DFT results

1. RbMnSe2 (rubidium manganese selenide) in I-4m2: r²SCAN+rVV10 near-Fermi-level density of states (DOS, window half-width ≈ 0.2 eV) 0.413 states/eV per atom, average v_F 3.398 10⁵ m/s, spin polarization ratio near the Fermi energy 100 %, largest on-site spin moment 4.048 Bohr magnetons
2. Ti2N2Se in P-3m1: DFT-HSE06 near-Fermi-level density of states (DOS, window half-width ≈ 0.2 eV) 0.059 states/eV per atom
3. Mo3Rh intermetallic in Pm-3n: DFT-PBEsol near-Fermi-level density of states (DOS, window half-width ≈ 0.2 eV) 1.317 states/eV per atom, polycrystalline shear modulus in the Voigt-Reuss-Hill approximation 105.5 GPa, Young's modulus (Voigt–Reuss–Hill average) 281.6 GPa, elastic constant C11 516.7 GPa, elastic constant C12 168.8 GPa, elastic constant C44 74.53 GPa
4. CaY2AlO (calcium yttrium aluminum oxide) in P4/mmm: DFT-PBEsol near-Fermi-level density of states (DOS, window half-width ≈ 0.2 eV) 0.406 states/eV per atom, polycrystalline shear modulus in the Voigt-Reuss-Hill approximation 57.44 GPa, Young's modulus (Voigt–Reuss–Hill average) 138.9 GPa, elastic constant C11 163.9 GPa, elastic constant C12 48.94 GPa, elastic constant C13 38.10 GPa
5. BaCa4Cd in P4/mmm, +3% biaxial strain in the (001) plane: DFT-HSE06 near-Fermi-level density of states (DOS, window half-width ≈ 0.2 eV) 0.891 states/eV per atom, average in-plane stress (tensile positive) 0.486 GPa
6. Au2NiSn in P4/mmm: HSE12s near-Fermi-level density of states (DOS, window half-width ≈ 0.2 eV) 0.329 states/eV per atom, average v_F 9.916 10⁵ m/s
7. Al3BN2As2 in P3m1: optB86b-vdW near-Fermi-level density of states (DOS, window half-width ≈ 0.2 eV) 0.119 states/eV per atom
8. Ca2PdIn intermetallic in P4/mmm: DFT-PBEsol near-Fermi-level density of states (DOS, window half-width ≈ 0.2 eV) 0.483 states/eV per atom, average v_F 6.521 10⁵ m/s, polycrystalline shear modulus in the Voigt-Reuss-Hill approximation 21.46 GPa, Young's modulus (Voigt–Reuss–Hill average) 56.05 GPa, elastic constant C11 75.37 GPa, elastic constant C12 30.55 GPa